[r²SCAN] NiOsO4 in Cmmm, temperature: 300: four-phonon contribution to the total scattering rate of heat-carrying phonons at room temperature (BTE, r2SCAN) = 2.7 %, mean free path above which phonons carry half of the heat at room temperature (Boltzmann transport, r²SCAN) = 49.7 nm